r²SCAN+rVV10//rev-vdW-DF2 predicts that the elementary step NH* + O* → OH* + N* on CoSi$_2$(111) with Si termination (remark: the same calculation in rev-vdW-DF2 missed its lab check) has a transition-state energy relative to the separately adsorbed reactants of 0.72 eV.
ωB97M-V//r²SCAN+rVV10 gives Si$_2$H$_6$ adsorption on the bare alpha-quartz SiO$_2$(0001) slab capped by siloxane bridges (coverage 0.70 per nm², intact) (remark: not checked against measurements) an adsorption energy, negative when adsorption is favourable of -0.27 eV.